Calculated properties

At the HISS+SOC level, a (110) slab of CuGaGe (F-43m, #216) (10.2 Å thick) shows a calculated band-gap energy of 0.00 eV.

According to hybrid DFT (HSE06), a (11-20) slab of LiAuC₂ (P-6m2, #187) (13.1 Å thick) has a calculated band-gap energy of 2.14 eV.